| Compound | Space group | System | experiment | Functional | Remark | Result |
|---|---|---|---|---|---|---|
| TiTa$_8$AlC$_6$ | P$\bar{6}$m2, #187 | - | - | MACE-MPA-0 (machine-learned potential) | - | lowest optical phonon at the zone centre (negative if imaginary) 29.81 cm⁻¹ |
| hexagonal-diamond Ge | P63/mmc | - | - | SevenNet-l3i5 (machine-learned potential) | - | lowest optical phonon at the zone centre (negative if imaginary) 65.69 cm⁻¹ |
| RbBiO2 | R-3m | - | - | SevenNet-l3i5 (machine-learned potential) | - | lowest optical phonon at the zone centre (negative if imaginary) -94.98 cm⁻¹ |
| MgZnO$_2$ | P$\bar{4}$m2, #115 | [110]–[001] shear strain: +5.4% | - | rigid-ion Morse (force field) | - | lowest optical phonon at the zone centre (negative if imaginary) 125.8 cm⁻¹ |
| PbHgSeTe | R3m, #160 | - | - | r2SCAN | doubtful: this method may have relaxed the cell to another structure than the given one | lowest optical phonon at the zone centre (negative if imaginary) 32.25 cm⁻¹ |
| CsCl-type TiRu | - | (001) plane strained biaxially by -2.4% | - | PBE | - | lowest optical phonon at the zone centre (negative if imaginary) 233.4 cm⁻¹ |
| Si$_3$Ge$_5$ | P$\bar{4}$3m, #215 | (001) plane strained biaxially by -0.5% | - | LDA | - | lowest optical phonon at the zone centre (negative if imaginary) 88.05 cm⁻¹ |
| B$_2$NP | P$\bar{6}$m2, #187 | under 1 GPa pressure | - | PBE+D3(BJ) | - | lowest optical phonon at the zone centre (negative if imaginary) -249.8 cm⁻¹ |
| TiSi | Cmmm, #65 | -2.4% axial strain in the [001] direction | - | PBEsol | - | lowest optical phonon at the zone centre (negative if imaginary) 150.0 cm⁻¹ |
| MgCu$_3$O$_4$ | P3m1, #156 | - | - | MACE-MPA-0 (machine-learned potential) | - | lowest optical phonon at the zone centre (negative if imaginary) 28.62 cm⁻¹ |
| Sr$_2$SnMnO$_6$ | P$\bar{3}$m1, #164 | - | - | PBEsol | not the ground state | lowest optical phonon at the zone centre (negative if imaginary) -118.2 cm⁻¹ |
| rhombohedral Al$_4$C$_3$ | - | (11$\bar{2}$0) plane strained biaxially by +4.5% | unstrained Al4C3 (hexagonal, R-3m): refractive index = 2.7 (at 589 nm) | PBEsol | - | lowest optical phonon at the zone centre (negative if imaginary) 164.1 cm⁻¹; mean electronic relative permittivity 8.629; long-wavelength refractive index (mean over directions) 2.938 |